crystal  functional  remark  reaction energy for separately adsorbed reactants and products [eV]
the reaction MoOCl3* → MoOCl2* + Cl* on Si-terminated Mo5Si3(110)  rev-vdW-DF2  this method puts whole depositions too far uphill; a bond is so stretched that an adsorbate may be little more than its pieces  -0.74